At the r²SCAN level, Na2PdH2 (I4/mmm) shows a reflectance at a wavelength of 450 nm of 40 %, a reflectance at a wavelength of 550 nm of 44 %, a reflectance at a wavelength of 633 nm of 47 % and a reflectance at a wavelength of 650 nm of 46 %.

According to r²SCAN, FeNiIr2 (I-4m2) has a reflectance at a wavelength of 450 nm of 69 %, a reflectance at a wavelength of 550 nm of 69 %, a reflectance at a wavelength of 633 nm of 67 % and a reflectance at a wavelength of 650 nm of 67 %.